Simulation summary

We ran DFT-HSE06 on TlCr2V3S8 (Cm, No. 8) and found that its calculated band gap is 1.60 eV.
When RbBa2P5O15 (Pc, No. 7) is calculated with DFT-HSE06, the calculated band gap is 7.14 eV.
When AgVO3 (Cmcm) is calculated with DFT-HSE06, the calculated band gap is 2.41 eV.
When LaMg2Rh2 (I4/mmm, No. 139) is calculated with DFT-r2SCAN, the calculated band gap is 0.00 eV.